rev-vdW-DF2//r²SCAN+rVV10 gives the etch step (*CH2)SiF3 + H2O(g) → *CH3 + SiF3(OH)(g) (H2O breaking the last Si-C back bond) on hydroxylated (101) face of α-cristobalite (SiO2) bearing 4.9 Q³ silanols per nm² (1.63 nm² cell) (remark: not checked against measurements) a pre-reaction adsorption energy (negative = favorable) of -0.56 eV, a ΣE(isolated products) − ΣE(isolated reactants) of -0.61 eV, a ΔE_r for the most favorable site identified (isolated reactants → isolated products) of -0.68 eV, a reaction energy from separated reactants to adsorbed products of -1.25 eV and an energy required to desorb the volatile reaction product of 0.64 eV.